Simulation summary

According to HSE06, FeSeS [P2$_1$/c] has a theoretical bandgap energy of 1.9 eV.
According to r2SCAN, the (001) surface of LuMgAu2Sn2 [P-4m2] has a surface energy σ of 1.1 J m⁻².
At the r²SCAN+rVV10 level, Zn$_2$PI [I-42d] shows an elastic shear modulus of 21 GPa and a Young's modulus of elasticity of 56 GPa.
At the r2SCAN level, Y$_2$TeI$_2$ [R-3m] shows a smallest principal plasma frequency ħω_p of 0.39 eV, a middle principal plasma frequency normalised by the highest of 1, a total solar absorptance of a smooth, flat surface of 54 %, a luminous transmittance in daylight (200 nm film) of 1 %, a localised surface plasmon Q factor (−ε$_1$/ε$_2$) for 555 nm light of 0.95 and a reflectivity R(λ = 555 nm) of 53 %.